Computed values

formula  system  functional  remark  C_Q(¹¹⁵In) [MHz]
a-InGaZnO4  In atom (bonded to 6 O; to 5 O without the defect; 3.20 Å from the defect) at interstitial H (charge -1; as a hydroxyl; nearest metals Ga at 2.4 Å, In at 2.5 Å, In at 2.7 Å, In at 2.9 Å and In at 3.1 Å)  HSE06 on r²SCAN geometries  such values missed their lab check, which had only other elements; a learned potential made the glass; metals trap two of the electrons, and in HSE06 such forms are almost never as stable as charge +1; includes a lasting rearrangement of the glass  -228